## amorphous In-Ga-Zn oxide (In:Ga:Zn = 1:1:2), O atom (bonded to 1 In and 3 Zn; 3.09 Å from the defect) at an O vacancy (charge 0; the missing O was bonded to 1 In and 3 Zn; nearest metals In at 1.6 Å, Zn at 1.8 Å, Zn at 2.3 Å, Zn at 2.4 Å and Ga at 3.6 Å)
LAK on r2SCAN geometries results
remark: such values missed their lab check; a learned potential made the glass
C_Q (e²qQ/h) of ¹⁷O: 1.85 MHz

## a-InGaZnO (In:Ga:Zn = 2:1:2), O atom (bonded to 3 In and 1 Zn at 1.96 to 2.33 Å), defect-free, quenched sample 1
HSE06 on r2SCAN geometries results
remark: such values missed their lab check; a learned potential made the glass
C_Q (e²qQ/h) of ¹⁷O: -2.27 MHz

## amorphous InGaZnO4, O atom (bonded to 1 In, 1 Ga and 1 Zn; to 1 In, 1 Ga and 2 Zn without the defect; 2.49 Å from the defect) at an O vacancy (charge 0; the missing O was bonded to 2 Ga and 1 Zn; nearest metals In at 2.1 Å, Zn at 2.1 Å, Ga at 2.2 Å, Ga at 2.9 Å and In at 3.2 Å)
DFT-r2SCAN results
remark: such values missed their lab check; a learned potential made the glass
C_Q (e²qQ/h) of ¹⁷O: 4.08 MHz
electric field gradient asymmetry parameter: 0.67

## amorphous In-Ga-Zn oxide (In:Ga:Zn = 4:2:3), O atom (bonded to 2 In and 1 Ga; 2.83 Å from the defect) at an O vacancy holding two H (charge 0; as two H on metals; the missing O was bonded to 3 In; nearest metals In at 2.0 Å, In at 2.2 Å, In at 2.3 Å, Ga at 3.0 Å and Zn at 3.1 Å)
HSE06 on r2SCAN geometries results
remark: such values missed their lab check; a learned potential made the glass
C_Q (e²qQ/h) of ¹⁷O: 6.12 MHz

## a-InGaZnO (In:Ga:Zn = 10:1:1), O atom (bonded to 4 In; 3.53 Å from the defect) at interstitial H (charge +1; as a hydroxyl; nearest metals In at 2.5 Å, In at 2.6 Å, In at 2.6 Å, In at 2.9 Å and In at 3.1 Å)
LAK on r2SCAN geometries results
remark: such values missed their lab check; a learned potential made the glass
C_Q (e²qQ/h) of ¹⁷O: 2.53 MHz

## a-InGaZnO (In:Ga:Zn = 5:1:6), O atom (neighbours Ga at 1.86 Å (which has 4 O), Zn at 1.99 Å (4 O), Zn at 2.00 Å (5 O), In at 2.42 Å (6 O); 2.08 Å from the defect) at an O vacancy (charge +2; the missing O was bonded to 2 In and 2 Zn; nearest metals Zn at 2.3 Å, In at 2.4 Å, Zn at 2.5 Å, In at 2.6 Å and Zn at 3.0 Å)
HSE06 on r2SCAN geometries results
remark: such values missed their lab check; a learned potential made the glass; the sign means little, as η is near 1
C_Q (e²qQ/h) of ¹⁷O: -1.14 MHz
electric field gradient asymmetry parameter: 0.50

## a-InGaZnO (In:Ga:Zn = 1:3:2), O atom (bonded to 1 In and 2 Ga; 3.19 Å from the defect) at interstitial H (charge -1; as a hydroxyl; nearest metals Ga at 2.4 Å, Zn at 2.7 Å, Ga at 2.9 Å, In at 3.1 Å and In at 3.2 Å)
LAK on r2SCAN geometries results
remark: such values missed their lab check; a learned potential made the glass; metals trap two of the electrons, and in HSE06 such forms are almost never as stable as charge +1; includes a lasting rearrangement of the glass
C_Q (e²qQ/h) of ¹⁷O: 2.48 MHz

## amorphous Ga2O3, O atom (bonded to 3 Ga at 1.83 to 2.01 Å), defect-free, quenched sample 2
LAK on r2SCAN geometries results
remark: such values missed their lab check; a learned potential made the glass
C_Q (e²qQ/h) of ¹⁷O: 5.04 MHz